{"compound": "InGaZnO4", "space_group": "P2/m", "system": "(Zn_Ga–Sn_Ga) defect complex, Ga and Zn ordered in rows, charge 0, atom: O with 3 Zn at 1.99 to 2.05 Å and 1 Sn at 2.07 Å, 2.0 Å from the defect", "method": "PBEsol ΔSCF on r2SCAN geometries", "remark": "such values missed their lab check", "core-level O 1s binding-energy shift (relative to the same site in the perfect crystal) [eV]": 0.13, "core-level O 1s binding-energy shift (relative to the mean over O's sites in the perfect crystal) [eV]": 0.23}
{"compound": "Si(100)-(2×1), with one H on each dimer atom", "system": "O atom (in CO2; bonded to C, and to Si of the surface) of reacted CO2 (inserted into a surface Si-Si bond), coverage 0.85 per nm²", "method": "HSE06 ΔSCF on r2SCAN+rVV10 geometries", "remark": "not checked against measurements; other products may be lower", "core-level O 1s binding-energy shift (relative to O bonded to C in gaseous CO2) [eV]": -4.71}
{"compound": "α-quartz SiO2", "space_group": "P3221", "system": "Ge on Si's site next to interstitial Na, charge +1, atom: O with 1 Si at 1.64 Å, 1 Ge at 1.76 Å and 1 Na at 2.39 Å, 1.8 Å from the defect", "method": "r2SCAN ΔSCF", "remark": "such values missed their lab check", "core-level O 1s binding-energy shift (relative to the perfect crystal) [eV]": 1.00, "initial-state part of the O 1s shift (relative to the perfect crystal) [eV]": 1.45, "final-state (screening) part of the O 1s shift (relative to the perfect crystal) [eV]": -0.45}
{"compound": "rutile GeO2", "space_group": "P42/mnm", "system": "H_i, charge +1, atom: O with 1 H at 0.99 Å and 3 Ge at 2.01 to 2.06 Å, 1.0 Å from the defect", "method": "PBEsol ΔSCF on r2SCAN geometries", "remark": "such values missed their lab check", "core-level O 1s binding-energy shift (relative to the perfect crystal) [eV]": 2.11}